Calculations on orthorhombic BiF5Rb2 (space group Cmcm) with r2SCAN yield a magnetic moment per atom of 0.00 μB per atom.

Calculations on tetragonal CoPaSi3 (space group I4mm) with r2SCAN yield a magnetic moment per atom of 0.04 μB per atom.

Calculations on Mg3Si2O5(OH)4 (space group P31m) with r2SCAN yield a magnetic moment per atom of 0.00 μB per atom.

With PBE, we obtain for tetragonal Ge2S3Th5 (space group I4/mmm) a magnetic moment per atom of 0.00 μB per atom.

Calculations on cubic radium telluride (RaTe) (space group Fm-3m) with r²SCAN+rVV10 yield a magnetic moment per atom of 0.00 μB per atom.

Calculations on SmRh2B2C (space group I4/mmm) with r2SCAN (remark: 4f moments left out) yield a magnetic moment per atom of 0.00 μB per atom.

With r2SCAN, we obtain for hexagonal Be5Sc (space group P6/mmm) a magnetic moment per atom of 0.00 μB per atom.

With r²SCAN+rVV10, we obtain for trigonal Ag2BaS2 (space group P-3m1) a magnetic moment per atom of 0.00 μB per atom.

With r²SCAN+rVV10, we obtain for cubic cesium tin tribromide a magnetic moment per atom of 0.00 μB per atom.

With PBEsol, we obtain for Cs2ZnO2 (space group Ibam) a magnetic moment per atom of 0.00 μB per atom.

With r²SCAN+rVV10, we obtain for trigonal HfS6Sn2 (space group P-31m) a magnetic moment per atom of 0.00 μB per atom.

With r2SCAN, we obtain for cubic Al12W (space group Im-3) a magnetic moment per atom of 0.00 μB per atom.

With r2SCAN, we obtain for KSrBi2O6 (space group Pmn21) a magnetic moment per atom of 0.00 μB per atom.

Calculations on orthorhombic hafnium disilicide (HfSi2) (space group Fddd) with r2SCAN yield a magnetic moment per atom of 0.00 μB per atom.

Calculations on spinel-like lithium cobaltate with r2SCAN yield a magnetic moment per atom of 0.00 μB per atom.

With r2SCAN, we obtain for monoclinic Ni4Pr3Sr (space group P21/m) (remark: 4f moments left out) a magnetic moment per atom of 0.00 μB per atom.

Calculations on PdF2-type magnesium difluoride with r2SCAN yield a magnetic moment per atom of 0.00 μB per atom.

Calculations on cubic barium metatantalate (BaTa2O6) (space group Fm-3m) with r2SCAN yield a magnetic moment per atom of 0.00 μB per atom.

Calculations on hexagonal CuInTm (space group P-62m) with r2SCAN (remark: 4f moments left out) yield a magnetic moment per atom of 0.00 μB per atom.

With vdW-DF-cx, we obtain for alpha-ZrNCl (space group Pmmn) a magnetic moment per atom of 0.00 μB per atom.

With r2SCAN, we obtain for LaScPt (space group I4/mmm) a magnetic moment per atom of 0.00 μB per atom.

Calculations on tetragonal Cu2InTh2 (space group P4/mbm) with r2SCAN yield a magnetic moment per atom of 0.00 μB per atom.

Calculations on tetragonal NbSiY (space group I4/mmm) with r2SCAN yield a magnetic moment per atom of 0.00 μB per atom.

With r²SCAN+rVV10, we obtain for orthorhombic Cl4MgNa2 (space group Pbam) a magnetic moment per atom of 0.00 μB per atom.